According to DFT (PBEsol), the (100) surface of LaGa2Al4 (space group Cmmm) (6.3 Å film) has a theoretical band gap of 0.00 eV.
According to r2SCAN meta-GGA, the (11-20) C<sub>3</sub>Si<sub>2</sub>Ti surface (space group P3m1, No. 156) (slab thickness = 7.8 Å) has a theoretical band gap of 0.76 eV.
According to r²SCAN0, Al<sub>2</sub>BInP<sub>4</sub> (space group Amm2, No. 38) has a theoretical band gap of 2.10 eV.
According to MS-PBEl, FeNi2 (space group P-62m) has a theoretical band gap of 0.00 eV.
According to HSE06 hybrid DFT, AgIn<sub>5</sub> (space group P4/mmm, No. 123) has a theoretical band gap of 0.00 eV.
According to HSE06 hybrid DFT, AgAl<sub>4</sub>CuNi<sub>6</sub> (space group I4/mmm, No. 139) has a theoretical band gap of 0.00 eV.
At the HSE06 hybrid DFT level, the (10-10) surface of Pd4Cu3Ga2 (space group P-3m1) (7.2 Å film) shows a theoretical band gap of 0.00 eV.
At the HSE06 hybrid DFT level, AsLa<sub>2</sub>O<sub>8</sub>V (space group I-4m2, No. 119) shows a theoretical band gap of 5.21 eV.
According to HISS, the (11-20) ordered Cd<sub>0.4</sub>Zn<sub>0.6</sub>S<sub>0.4</sub>Se<sub>0.6</sub> surface (space group R3m, No. 160) (slab thickness = 4.0 Å) has a theoretical band gap of 3.62 eV.
According to HSE06 hybrid DFT, the (100) ordered Cd<sub>0.8</sub>Zn<sub>0.2</sub>S surface (space group Imm2, No. 44) (slab thickness = 6.1 Å) has a theoretical band gap of 2.85 eV.
According to HSE12, the (100) Ag<sub>4</sub>Al<sub>5</sub> surface (space group P-1, No. 2) (slab thickness = 12.1 Å) has a theoretical band gap of 0.00 eV.
At the HSE06 hybrid DFT level, Ni<sub>4</sub>Si<sub>4</sub>TaZr (space group Cmmm, No. 65) shows a theoretical band gap of 0.00 eV.
According to HSE06 hybrid DFT, the (001) pyrite-type LiO<sub>2</sub> surface (slab thickness = 7.2 Å) has a theoretical band gap of 0.00 eV.
At the r²SCAN+rVV10 level, an ultrathin sheet of CoSe (space group R-3m, No. 166) (1-layer) shows a theoretical band gap of 0.00 eV.
According to BEEF-vdW, the (001) Pd<sub>8</sub>Pt surface (space group I4/mmm, No. 139) (slab thickness = 5.8 Å) has a theoretical band gap of 0.00 eV.
According to r2SCAN meta-GGA, the (11-20) AlCaHSi surface (space group P3m1, No. 156) (slab thickness = 6.2 Å) has a theoretical band gap of 0.61 eV.